Calculated properties

With r2SCAN ΔSCF on r2SCAN+rVV10 geometries, we obtain for a surface Mo atom (bonded to O and 10 Mo, and to I of the adsorbate; 1.1 Å below the adsorbate-free surface's top heavy atom; one of 4 alike) beside intact adsorbed HfI4 on O-covered Mo(110) (0.50 ML, threefold sites, 2×1) (coverage 0.89 per nm²) (remark: its lab check passed, but had no case like this) a binding energy of the Mo 3d5/2 photoemission line (zero at the Fermi level, calibrated using one measured line) of 228.02 eV, a ΔBE(Mo 3d5/2) vs. the substrate peak of 0.13 eV, an initial-state contribution to the substrate-referenced molybdenum 3d5/2 binding-energy shift of 0.25 eV and a relaxation contribution to the Mo 3d5/2 chemical shift with respect to the substrate peak of -0.12 eV.